MACE-MPA-0 (machine-learned potential) predicts that orthorhombic Co₂Zn₂AlSn (space group Amm2, no. 38) has a bulk modulus of 108 GPa. PET-OMat-S (machine-learned potential) predicts that CuGaSiSe4 (space group Aem2) has a bulk modulus of 35 GPa.